Calculated properties

We ran r2SCAN on rhombohedral FeCo3Ge (iron cobalt germanide) (R3m) and found that its total magnetic moment per atom is 1.53 μ_B/atom.

When monoclinic Ca2GaGeN (P21/m) is calculated with r2SCAN, the total magnetic moment per atom is 0.00 μ_B/atom.

We ran r2SCAN on Cs2Se (Pnma) and found that its total magnetic moment per atom is 0.00 μ_B/atom.

When trigonal intermetallic FeCo3Al2 (P-3m1) is calculated with r2SCAN, the total magnetic moment per atom is 0.85 μ_B/atom.

When monoclinic Zr2Mo2C3 (zirconium molybdenum carbide) (C2/m) is calculated with r2SCAN, the total magnetic moment per atom is 0.00 μ_B/atom.

We ran r²SCAN+rVV10 on hexagonal BiInO2 (bismuth indium oxide) (P63/mmc) and found that its total magnetic moment per atom is 0.00 μ_B/atom.

We ran HSE06 on orthorhombic VWO4 (vanadium tungsten oxide) (Pbcn) and found that its total magnetic moment per atom is 0.00 μ_B/atom.

When Ti4NbIn3 (Cmmm) is calculated with r2SCAN, the total magnetic moment per atom is 0.00 μ_B/atom.

We ran r2SCAN on CaYMn4Ge4 (P4/mmm) and found that its total magnetic moment per atom is 0.00 μ_B/atom.

We ran r²SCAN+rVV10 on LiAlSeS (Pmm2) and found that its total magnetic moment per atom is 0.00 μ_B/atom.

When Na6MgCl8 Suzuki phase is calculated with r2SCAN, the total magnetic moment per atom is 0.00 μ_B/atom.

When cubic Fe6Al2B (iron aluminum boride) (Fm-3m) is calculated with r2SCAN, the total magnetic moment per atom is 1.60 μ_B/atom.